Compound	Case	Method	Remark	Initial-state oxygen 1s core-electron binding energy minus its mean value in the film without defects [eV]	Initial-state chemical shift of the O 1s XPS binding energy from the same atom's defect-free value [eV]
amorphous In2O3	O atom (bonded to 4 In; 3.05 Å from the defect) at interstitial H (charge +1; as a hydroxyl; nearest metals In at 2.4 Å, In at 2.7 Å, In at 2.8 Å, In at 2.9 Å and In at 3.7 Å)	r2SCAN meta-GGA	not checked against measurements; a learned potential made the glass; without the cell's charged background, about 0.2 eV higher per unit of positive charge; with the core hole its sign may differ	0.46	0.08